crystal  system  theory  remark  result
SiI$_3$OC(CH$_3$)(CHC(CH$_3$)(O))_ad → acac_ad + SiI$_3$_ad on RuSi(110) (CsCl prototype, Ru/Si termination)  acac: acetylacetonate  RPBE//rev-vdW-DF2  a lower, chelated state may have been missed; it probably has a faster way to split; only an estimate, as no saddle converged; the reactant is unbound in this method, so this means little  activation energy from the adsorbed reactant 0.64 eV
F on O's site in a stack of monoclinic HfO2(010) between W(110) electrodes with 5.6 more O per nm²  9.9 Å from the electrode's outer plane at interface 1, in the monoclinic HfO2, at a site bonded to 3 Hf, 9.4×10¹³ per cm²  LAK  one site in one model; not checked against measurements  defect formation energy for electrons exchanged with the electrode Fermi level, with respect to F$_2$ and O$_2$ molecules 0.38 eV
perovskite SrTiO$_3$ supercell of 4 formula units with 1 O replaced by N and another 1 by F  most favorable arrangement found, cell and ions relaxed, space group P1, referred to pseudo-cubic axes a ≤ b ≤ c  DFT (PBEsol)  not checked against measurements; functionals give different space groups; omits the quantum motion that keeps real SrTiO3 non-polar; includes local shifts around the defects  mean Ti polar displacement along the a axis 0.044 angstrom; average b-axis polar displacement of titanium atoms 0.000 angstrom; avg. Ti polar shift ∥ c 0.058 angstrom
reaction [TeOF$_3$(OH)$_2$]⁻(aq) ⇌ [TeO$_2$F$_3$(OH)]²⁻(aq) + H⁺(aq)  -  ωB97M-V/C-PCM//B3LYP-D4 with no outer waters and a literature proton hydration energy  the same calculation in ωB97M-V/SMD missed its lab check  −log₁₀ K$_a$ (T = 25 °C) 11.2
gaseous Ti(SiHCl2)F3  -  ωB97X-D3(BJ)  -  dipole moment μ 0.98 D
gas-phase dissociative ionization e⁻ + Ir(thd)(CO)2 → Ir(CO)2⁺ + thd + 2 e⁻  thd: 2,2,6,6-tetramethyl-3,5-heptanedionato  ωB97M-V//ωB97X-D3(BJ)  not checked against measurements; a ground state's spin is unsure  thermodynamic energy threshold E$_{thr}$ at 0 K 12.97 eV
H$_2$O* + O* → 2 OH* on the Si-terminated Mo$_3$Si(110) surface  -  optB88-vdW//rev-vdW-DF2  the same calculation in rev-vdW-DF2 missed its lab check; a lower minimum lies just before the saddle; the top lies below the separated reactants or products  activation energy relative to the separately adsorbed reactants -0.18 eV
wz-AlN:Be,Ge with 8.33% Be and 8.33% Ge as percentages of all cation sites  zero stress, one Al$_{40}$Be$_4$Ge$_4$N$_{48}$ special quasirandom structure (SQS)  DFT-LDA  the same calculation in r2SCAN+rVV10 missed its lab check  high-frequency dielectric constant perpendicular to the c axis 4.61; optical dielectric constant along the c-axis 4.86
bare W(110) versus methylated amorphous SiO$_2$ (a model of SiOCH), with 2.8 Si-CH$_3$ and 1.4 OH per nm²  initial uptake of tetrakis(dimethylamido)hafnium after the inhibitor trimethoxy(propyl)silane (100 Pa; a layer with a one-molecule gap in each cell wherever it stays), precursor pressure of 10 Pa  transition-state theory on rev-vdW-DF2//r2SCAN+rVV10 (no better than guessing on published processes)  this method missed its lab check on sticking probabilities; first steps on ideal surfaces, not a film's selectivity; one patch of a glass that a learned potential made; the slab may have a lower form; this approach missed its lab check on selectivity  log10 uptake rate on W(110) minus log10 uptake rate on SiOCH at 150 °C 0.0
non-crystalline Ga-Zn oxide of metal composition Ga:Zn = 1:2  O atom (bonded to 2 Ga and 1 Zn; 2.76 Å from the defect) at interstitial H (charge -1; as H on metal; nearest metals Zn at 1.7 Å, Zn at 1.7 Å, Zn at 2.6 Å, Ga at 2.6 Å and Zn at 3.4 Å)  HSE06 on r2SCAN geometries  such values missed their lab check; a learned potential made the glass; usually not the lowest form at this charge  ¹⁷O quadrupolar coupling constant C_Q 5.96 MHz
product complex for the gas-phase ligand-exchange reaction Al(CH$_3$)$_3$ + AlH$_3$ → AlH(CH$_3$)$_2$ + AlH$_2$(CH$_3$)  singlet spin state  r2SCAN-D4//ωB97X-D3(BJ)  not checked against measurements  ΔH(298 K) relative to separated reactants -156.7 kJ/mol
amorphous SiO2 with 4.1 OH per nm²  reaction MoF6 → MoF5* + F* at a full inhibitor layer of trimethoxy(propyl)silane (bound by Si(nPr)(OMe)3 + H* → SiC5H13O2* + CH4O; 2.8 per nm²), less one molecule per cell,, 1.45 nm² cell  HSE06-D3(BJ)//r2SCAN+rVV10  not checked against measurements; a product has no bond to the surface, and might desorb; one patch of a glass that a learned potential made; the slab has a lower form  ΔE, separated reactants → adsorbed products -1.30 eV